Ta3V3Ir2 (space group R32)
functional: r2SCAN
nearest neighbours (Ta–V): 2.48 Å
nearest neighbours (V–Ir): 2.75 Å

Sc6OsTe2 (space group P-62m)
functional: r2SCAN
width of hyperbolic range: 0.00 eV
mean interband ε2 from 800 to 2500 nm: 32

C10H22N2O (space group C2/c)
functional: r2SCAN+rVV10 shifted to the HSE06 gap
refractive index at 589 nm (at 15° from a): 1.61
refractive index at 589 nm (along b): 1.62
refractive index at 589 nm (at 16° from c): 1.62

barium metatantalate (space group P4/mmm)
functional: r2SCAN
electron mass (in the ab plane): 0.31 m_e
electron mass (along c): 20 m_e